- OH-terminated α-cristobalite SiO2(101) with 4.9 OH nm⁻² as single silanols, reaction In-O-H* + SiCl4 → In-O-SiCl3* + HCl (next cycle's ligand exchange; following O-H* + InMe3 → O-InMe2* + CH4 and then O-InMe2* + H2O → O-InMe(OH)* + CH4 and then O-InMe(OH)* + H2O → O-In(OH)2* + CH4; the grafted In is bonded to one O and one OH of the surface), 1.63 nm² supercell: transition-state theory on HSE06-D3(BJ)//r2SCAN+rVV10 with a ωB97M-V cluster correction (remark: r2SCAN+rVV10 missed its lab check on barriers; a lower path may exist; other bonds change too; the starting surface has a lower form) lg k, k in s⁻¹, for barrier crossing from an intermediate at 100 °C -4.9, lg k, k in s⁻¹, for barrier crossing from an intermediate at 200 °C -1.3, lg k, k in s⁻¹, for barrier crossing from an intermediate at 300 °C 1.1, lg k, k in s⁻¹, for barrier crossing from an intermediate at 400 °C 2.8